We ran PET-OMat-S (machine-learned potential) on Hf2FeZn (space group P4/mmm) and found that its elastic modulus C44 is 43.04 GPa, its Poisson's ratio (Voigt–Reuss–Hill average) is 0.342, its isotropic aggregate VP is 3.879 km/s, its transverse sound velocity vt of the polycrystalline aggregate is 1.903 km/s and its Debye temperature (elastic) is 248.1 K.